Computed values

According to DFT (PBEsol), PdAuAg6In4 (space group Cm) has an average distance from the Pd site to its 12 nearest neighbors of 2.918 Å. At the DFT (PBE) level, Ag2PdSn (space group Pm) shows an average distance from the Pd site to its 12 nearest neighbors of 2.947 Å.